formula, symmetry, observed, method, binding energy of the lowest Q = 0 exciton [eV], excitation energy of the lowest-lying bright excitonic state [eV], BSE refractive index at 589 nm
carbon dioxide, "Cc, #9", "CO2 (cubic): refractive index = 1.4 (at 589 nm, solid CO2)", G0W0+BSE, 1.442, 9.012, 1.764